First-principles data

Crystal	Case	Method	Remark	Result
Zr impurity at the Σ5 (310)[001] symmetric tilt grain boundary in face-centered cubic Rh	most open Rh substitutional site, solute coverage 1/0.91 nm⁻²	r2SCAN meta-GGA	this method missed its lab check	solute segregation energy, referenced to a substitutional site in bulk Rh (negative values favour segregation) -0.88 eV
W at the Rh(111)/N-terminated wurtzite AlN(000-1) coincidence interface	Γ = 1/0.75 atoms/nm², 4:3 interface supercell, twisted by 30°, AlN lattice strained -0.1% and -0.1%	r2SCAN meta-GGA	not checked against measurements; an idealized interface, with no sites tried inside the AlN	ΔE_seg for the most stable segregation site, bulk Rh substitutional reference (negative = attractive) -0.27 eV
Cr at the Rh(111)/α-Al2O3(0001) coincidence interface with Al-terminated α-Al2O3	substitutional solute on the Rh sublattice at 3.2 Å from the interfacial plane, 0.75 nm² per solute, 3:1 supercell matching, rotation 30°, in-plane strain in Al2O3 of -2.2% and -2.2%	r2SCAN meta-GGA	not checked against measurements; an idealized interface, with no sites tried inside the Al2O3; the cell's two interfaces act on each other across the thin layer; the host has moments that may be an artifact	solute segregation energy, referenced to a substitutional site in bulk Rh (negative values favour segregation) -0.27 eV
Pt at the coincidence interface of Rh(111) with O-terminated α-quartz SiO2(0001)	one solute atom per 0.81 nm², matched at 13:4 surface cells, rotated by 13.9°, SiO2 strained by -1.5% and -1.5%	r2SCAN meta-GGA	not checked against measurements; an idealized interface, with no sites tried inside the SiO2	ΔE_seg for the most stable segregation site, bulk Rh substitutional reference (negative = attractive) -0.14 eV